Computed values

Q: What does HSE03 give for delafossite CuInO₂?
A: The theoretical Eg (direct) is 2.199 eV.

Task: estimate the DFT-PBEsol result for the (11-20) surface of wurtzite CdTe [P63mc] (13.8 Å film).
Answer: γ_surf 0.24 J m⁻²

Q: What does PBE+D3(BJ) give for Sb₂SSeTe [R3m]?
A: The directionally averaged hole effective mass (harmonic mean) is 0.192 m_e.

Q: What does PET-MAD-S 1.6+D3(BJ) (machine-learned potential) give for a 2D sheet of WMoSe₄ [Pmmn] (1-layer)?
A: The cleaving energy is 0.44 J m⁻².

Q: What does MS2 give for Sr₂Hf₂Pb₂Bi [Cc]?
A: The density of states within about 0.4 eV of the Fermi energy is 0.722 states/eV per atom.

Task: estimate the DFT-PBEsol result for a (100) slab of CeNi₂Ge₂ [I4/mmm] (8.2 Å thin film).
Answer: average nearest-neighbor distance ⟨dNN⟩ 2.434 angstrom, geometric slab thickness excluding atomic radii 6.599 angstrom and closest atom–atom distance 2.323 angstrom

Q: What does DFT (LDA) give for a (001) slab of CaCl₂ (roughly 10 angstroms thick)?
A: The electron affinity is 2.11 eV.

Q: What does DFT-PBEsol give for RhCoCuNi [Pmm2]?
A: The theoretical Eg is 0.00 eV.

Q: What does MS2 give for a P substitutional on Si in SiC [R3m] (-1% biaxial strain in the (111) plane, 1/16 doping) (remark: doubtful)?
A: The net μ_spin per cell is 0.112 Bohr magnetons and the largest single-site spin moment (m_max) is 0.006 Bohr magnetons.

Task: estimate the DFT-r2SCAN result for a (100) slab of AlSc₄N₅ [I4/m] (13.9 Å thin film).
Answer: electron affinity 2.93 eV

Q: What does PET-OMat-S+D3(BJ) (machine-learned potential) give for Sn₂GeSi [R3m]?
A: The lowest optical-branch frequency at the BZ center (negative for an imaginary mode) is 40.91 1/cm.

Task: estimate the LDA+SOC result for a sheet of InSbSeTe2 [R3m] (2 layers) (remark: doubtful).
Answer: WF 4.52 eV

Q: What does DFT (LDA) give for WTeS [Cm] (remark: doubtful: it includes the strain energy of another functional's geometry)?
A: The mixing enthalpy with respect to R3m WS₂ and R3m WTe₂ is 36.31 meV atom⁻¹.

Q: What does DFT-PBE give for a 2D sheet of BiScInSbTe₆?
A: The electron affinity is 4.91 eV.

Task: estimate the PBE+D3(BJ) result for CdZnBr4 [C2/m].
Answer: theoretical Eg 2.84 eV

Task: estimate the DFT-PBEsol result for a (001) slab of FeB [Cmcm] (8.9 Å thin film).
Answer: magnetization M 0.68 μ_B/atom

Q: What does r²SCAN+SOC give for a (100) slab of beta-Sn [I4₁/amd] (11.6 Å thin film) (remark: doubtful: it includes the strain energy of another functional's geometry)?
A: The γ_surf is 0.46 J m⁻².
Experimentally, Sn (I41/amd) has a mean surface energy of 0.685 J/m² (in Sn vapour, wire stretching).

Q: What does DFT-r2SCAN give for a neutral Sn-site vacancy (next to 1 Ge, 2 Si and 1 Sn) in Sn₂GeSi₅ [Cm] (supercell size: 32 atoms, reference: pure elements)?
A: The formation enthalpy is 2.34 eV.

Task: estimate the DFT-PBEsol result for a (001) slab of ScTaO₄ [C2/m] (13.0 Å thin film).
Answer: γ_surf 0.72 J m⁻²

Task: estimate the DFT-PBEsol result for a (001) slab of Co [Fd3̄m] (4.3 Å thin film).
Answer: average nearest-neighbor distance ⟨dNN⟩ 2.249 angstrom, geometric slab thickness excluding atomic radii 3.184 angstrom and closest atom–atom distance 2.166 angstrom

Q: What does DFT (LDA) give for Ca6N2SbAs [Fm-3m]?
A: The electron effective mass m* is 0.20 m_e.

Task: estimate the MACE-MPA-0 (machine-learned potential) result for a (110) slab of anatase-type ZrO₂ [I4₁/amd] (4.2 Å thin film).
Answer: γ_surf 1.56 J m⁻²
Measurements on ZrO2 (monoclinic, P21/c) find a mean surface energy of 3.4 J/m² (surface enthalpy, anhydrous surface, averaged over facets, calorimetry on nanoparticles).

Q: What does PET-OMat-S (machine-learned potential) give for a (112̄0) slab of AlB2-type TaB₂ (6.2 Å thin film)?
A: The γ_surf is 2.52 J m⁻².

Task: estimate the DFT-PBE result for neutral Si on the Ge site in GeSi₂N₄ [Cc] (supercell of 28 atoms).
Answer: average outward movement of the atoms coordinating the defect site -0.092 angstrom and maximum atomic displacement in the host lattice 0.097 angstrom